Crystal & Case & Functional & Remark & Shortest bond length O-La [Å] & Longest bond length O-La [Å] \\
\hline
unfunctionalized (0001) face of hexagonal La2O3 & surface O atom (bonded to 5 La; 2.0 Å below the adsorbate-free surface's top heavy atom) beside the adsorbed product of the step HfCl4 → HfCl3* + Cl*, adsorption density 0.83 nm⁻² & r2SCAN+rVV10 & the product may have lower forms & 2.35 & 3.02 \\